Q: What does MS-PBEl give for a (100)-oriented surface of MgCaGe (Pnma) (7.4 Å thick) (remark: doubtful: it includes the strain energy of another functional's geometry)?
A: The surface energy σ is 0.83 J m⁻².

Task: estimate the DFT-PBEsol result for a (100)-oriented surface of LaSrSi3 (Cmcm) (9.0 Å thick).
Answer: surface energy σ 1.15 J m⁻²

Task: estimate the DFT-HSE06 result for CrW6Mo2 (Immm).
Answer: calculated band-gap energy 0.00 eV

Task: estimate the DFT-r2SCAN result for a (110)-oriented surface of Al3Fe4Ta (P4/mmm) (4.1 Å thick) (remark: doubtful).
Answer: spin polarization near the Fermi level -5.75 %

Q: What does DFT-PBEsol give for HfGaAl (P4/nmm)?
A: The volume is 17.1 A^3/atom.

Q: What does TM give for a (100)-oriented surface of AuCuLaGe2 (I-4m2) (4.3 Å thick)?
A: The calculated band-gap energy is 0.00 eV.

Task: estimate the DFT-r2SCAN result for Al2BP2As (P3m1).
Answer: CBM effective mass 0.35 m₀

Q: What does DFT-HSE06 give for Ca8Sr4Ba (C2/m) (remark: doubtful: it includes the strain energy of another functional's geometry)?
A: The enthalpy of formation is 0.04 eV per atom.

Q: What does DFT-r2SCAN give for a (100)-oriented surface of Ni7Pd3 (C2/m) (12.7 Å thick)?
A: The DOS within ~0.2 eV of E_F is 1.127 states/eV per atom, the spin polarization near the Fermi level is -79.05 % and the largest single-site spin moment (m_max) is 1.050 μ_B.

Q: What does BEEF-vdW give for Ag substituting for Na in K2Na2SeTe (P4mm) (1 in 8)?
A: The calculated widest DOS gap near the Fermi level E_F is 1.615 eV and the calculated occupied-unoccupied gap is 1.615 eV.

Task: estimate the DFT-r2SCAN result for a (311)-oriented surface of AlPt3 (Pm-3m) (3.5 Å thick) (remark: doubtful: the cells may differ in a second way, such as a distortion that only some of them made, so their differences needn't come from the stated change).
Answer: E_vac − E_F 5.15 eV

Q: What does DFT-r2SCAN give for a zirconium substitutional on titanium in Mo3TiSi2C6 (P3m1) (1/4 substitution)?
A: The lattice parameter a is 3.171 Å, the c-axis length is 16.67 Å, the mean distance between the dopant and its 4 nearest neighbours is 2.141 Å and the change in average atomic volume is 0.870 %.

Q: What does DFT-PBEsol give for a neutral rubidium vacancy defect (site 1 of 2) in YRb2CsI6 (R3) (simulation box of 30 atoms)?
A: The net spin magnetic moment per cell is 0.999 μ_B and the largest single-site spin moment (m_max) is 0.097 μ_B.

Task: estimate the DFT-PBEsol result for a (010)-oriented surface of Hf3BSe3 (P2_1/m) (3.6 Å thick).
Answer: calculated band-gap energy 0.00 eV

Task: estimate the TASK result for hafnium germanate (I4_1/amd).
Answer: harmonic average of the effective mass of holes over crystal directions 2.455 m₀

Q: What does DFT-r2SCAN give for a (10-10)-oriented surface of GaRuHf (P-62m) (6.1 Å thick)?
A: The DOS within ~0.2 eV of E_F is 0.984 states/eV per atom.